Relaxed structures from a DFT study of one impact of a neutral 25 eV Ar atom on hydroxylated monoclinic HfO2(001), with 7.6 bridging OH per nm², after adding 7.6 HF per nm²; incident along the normal, aimed at a point 0.1 Å from the highest Hf atom, on a line that passes 0.70 Å from F at the top and 1.99 Å from H at the top

They can include metastable forms, forms that only their symmetry keeps from distorting, and reference structures, such as a clean host or a free molecule. Many lattices were held, and may come from another functional. Learned potentials proposed many of the starting structures, and made any amorphous part.

A slab after an impact (7 F, 21 H, 32 Hf and 71 O atoms), relaxed in r2SCAN with the first 32 atoms held:
131
Lattice="10.179 0 0 0 10.3684 0 0 0 25.8" pbc="T T F"
H 3.292 1.962 2
H 8.381 1.962 2.001
H 3.289 7.146 2
H 8.379 7.145 2
O 3.831 1.323 2.473
O 8.92 1.323 2.473
O 3.829 6.508 2.472
O 8.919 6.507 2.472
H 0.565 0.193 2.641
H 5.654 0.192 2.641
H 0.564 5.377 2.64
H 5.653 5.374 2.643
O 4.339 3.886 2.775
O 9.429 3.885 2.775
O 4.34 9.069 2.774
O 9.429 9.069 2.774
O 1.188 0.791 3.1
O 6.277 0.791 3.099
O 1.187 5.975 3.099
O 6.276 5.973 3.1
Hf 2.993 4.966 3.691
Hf 8.083 4.966 3.691
Hf 2.994 10.15 3.691
Hf 8.083 10.15 3.691
Hf 5.069 2.405 3.925
Hf 10.159 2.406 3.925
Hf 5.069 7.59 3.924
Hf 10.158 7.59 3.924
O 1.733 3.438 4.218
O 6.823 3.437 4.218
O 1.733 8.621 4.218
O 6.823 8.621 4.218
O 8.664 1.236 5.041
O 8.662 6.419 5.038
O 3.558 1.238 5.052
O 3.555 6.423 5.055
O 4.041 3.898 5.315
O 9.126 3.895 5.313
O 4.042 9.078 5.316
O 9.132 9.08 5.311
O 5.888 1.655 5.84
O 0.789 1.69 5.881
O 5.885 6.844 5.854
O 0.785 6.87 5.889
Hf 2.459 2.791 6.219
Hf 7.537 2.784 6.206
Hf 2.452 7.979 6.224
Hf 7.541 7.971 6.204
Hf 4.684 0.223 6.673
Hf 9.79 0.219 6.671
Hf 4.676 5.413 6.685
Hf 9.772 5.401 6.667
O 1.323 9.505 6.938
O 6.377 9.461 6.947
O 1.291 4.288 6.951
O 6.364 4.271 6.959
O 3.093 1.336 7.649
O 8.185 1.334 7.62
O 8.183 6.523 7.613
O 3.077 6.523 7.655
O 3.61 3.847 7.881
O 8.691 3.841 7.872
O 3.625 9.041 7.895
O 8.713 9.031 7.861
O 5.445 0.913 8.538
O 0.303 0.833 8.599
O 0.278 5.997 8.593
O 5.423 6.094 8.562
Hf 7.144 4.981 8.823
Hf 7.142 10.151 8.825
Hf 2.014 4.94 8.855
Hf 2.057 10.143 8.875
Hf 4.241 2.374 9.287
Hf 9.318 2.386 9.277
Hf 4.206 7.58 9.303
Hf 9.387 7.6 9.261
O 0.986 8.529 9.481
O 0.874 3.4 9.575
O 5.929 3.533 9.616
O 5.936 8.667 9.583
O 7.74 1.284 10.238
O 7.772 6.495 10.22
O 2.673 1.289 10.291
O 2.642 6.446 10.284
O 3.171 3.928 10.422
O 8.29 9.158 10.419
O 8.277 4.002 10.462
O 3.207 9.14 10.501
O 5.03 1.733 11.189
O 9.973 1.801 11.244
O 4.954 6.899 11.23
O 10.008 7.078 11.251
Hf 6.714 7.921 11.399
Hf 1.53 2.784 11.544
Hf 6.684 2.903 11.484
Hf 1.659 7.963 11.548
F 0.557 9.737 11.658
Hf 8.842 0.212 11.844
Hf 3.855 5.243 11.784
Hf 3.831 0.276 11.949
O 0.627 4.621 11.865
Hf 8.869 5.487 11.893
F 5.509 9.462 12.095
O 5.562 4.37 12.27
H 1.05 5.039 12.647
F 2.191 1.213 12.739
F 7.307 1.268 12.713
H 6.473 5.621 12.706
O 7.143 6.379 12.741
O 2.454 6.398 12.845
O 7.94 8.899 12.837
O 2.945 3.712 12.92
O 8.113 3.743 12.941
O 2.885 9.039 12.942
H 9.743 3.161 13.527
F 9.576 0.337 13.74
F 4.483 0.868 13.733
O 0.465 2.784 13.687
H 3.199 3.229 13.719
F 9.569 5.93 13.741
O 0.638 8.125 13.714
H 7.699 3.787 13.828
H 2.392 6.586 13.793
H 0.004 7.362 13.848
H 7.736 8.884 13.783
H 0.143 8.966 13.84
H 0.275 1.848 13.931
H 2.573 9.129 13.854
H 5.759 1.87 14.722
H 7.24 1.765 15.046
O 6.486 2.366 15.157
